GaAlB2Sb4 in Pmm2, no. 25 (under biaxial strain of +3% in the (001) plane) was studied in HSE06, where its calculated energy band gap equals 0.47 eV.
ScPdCuGe2 (scandium palladium copper germanide) in I-4m2, no. 119 was studied in r2SCAN+D3(BJ)-ATM, where its calculated energy band gap equals 0.00 eV.
the Pd-Rh compound PdRh2 in Immm, no. 71 was studied in HSE06, where its calculated energy band gap equals 0.00 eV.
MgInP in P3m1 was studied in LDA, where its calculated energy band gap equals 0.00 eV.